First-principles data

optB88-vdW//r2SCAN+rVV10 gives the reaction O-H* + MoF6 → O-MoF5* + HF on rutile SnO<sub>2</sub>(110) with 4.7 nm⁻² terminal OH and 4.7 nm⁻² bridging OH (1.29 nm² surface unit cell) (remark: r2SCAN+rVV10 missed its lab check on barriers; a lower path may exist; a proton moves first, over the path's highest saddle; sensitive to the slab's thickness) a transition-state energy of a proton's move on adsorption (relative to the separated reactants) of -0.25 eV.